DFT results

Formula  Case  Theory  Remark  Result
amorphous SiO2 with 4.1 F per nm²  etch step (*O)SiF3 + HCl(g) → *OH + SiClF3(g) (HCl breaking the last Si-O back bond; once the site has reacted with 1 HF), at the Si that starts bonded to F at 1.56, F at 1.57, F at 1.57 and O at 1.61 Å, whose 1.61 Å bond breaks, 1.45 nm² cell  rev-vdW-DF2//r2SCAN+rVV10  not checked against measurements; one patch of a glass that a learned potential made; one site of one small amorphous model; the surface is metastable, as it has a lower form  E$_{ads}$ = E(surface + reactant) − E(surface) − E(reactant) -0.16 eV; reaction energy from separated reactants to separated products 0.19 eV; adsorbed product complex energy with respect to the isolated reactants -0.09 eV; desorption energy of the gas-phase product 0.28 eV
clean Ge(111)-(2×2) adatom reconstruction  reaction SiHCl3(g) → SiHCl2* + Cl* (dissociative adsorption; SiHCl2 goes to the Ge adatom and Cl to the Ge rest atom) at an adatom and the nearest rest atom (bare Ge and bare Ge), 1.66 nm² supercell  RPBE//r2SCAN+rVV10  not checked against measurements  adsorption energy before reaction, E(adsorbed) − E(separated) 0.29 eV; ΔE$_{rxn}$ from the separated reactants to the product -0.19 eV
Si0.5Ge0.5(100)-(2×1), with one Cl on each dimer atom  etch step (*Si)2GeCl2 + HCl(g) → (*Si)GeCl3 + *SiH (HCl breaking the Ge-Si back bond; once the site has reacted with 1 Cl2), at a site where one Ge atom starts bonded to Cl at 2.14, Cl at 2.24, Si at 2.37, Si at 2.46 Å, 1.22 nm² cell  HSE06-D3(BJ)//r2SCAN+rVV10 with a CCSD(T) cluster correction  not checked against measurements; includes the strain of a crowded layer; one random arrangement of the alloy  E$_{ads}$ of the reactant prior to reaction (more negative = stronger binding) -0.18 eV; ΔE from the separated reactants to the product -0.79 eV
H-Si(110) surface with each top Si atom singly terminated  etch step H2O2(g) → H2O (near the surface, with no covalent bond to it) + O (on the site's own Si and its neighbour Si), with the surface's Si-Si (the named bond) parted (the first reaction of H2O2 near the Si-Si chain bond of (*Si)(*SiH)SiF2; once the site has reacted with 1 HF), cell area 1.25 nm²  HSE06-D3(BJ)//r2SCAN+rVV10  not checked against measurements  E$_{ads}$ = E(surface + reactant) − E(surface) − E(reactant) -0.28 eV; reaction energy ΔE$_r$ (product relative to isolated reactants) -5.47 eV